Computed values

Q: What does AM05 give for Hf4NbMoC4N2 (#5) (remark: doubtful: it includes the strain energy of another functional's geometry)?
A: The E_mix (ref. Hf4NbMoN6 and Hf4NbMoC6, both Amm2) is 0.841 meV atom⁻¹.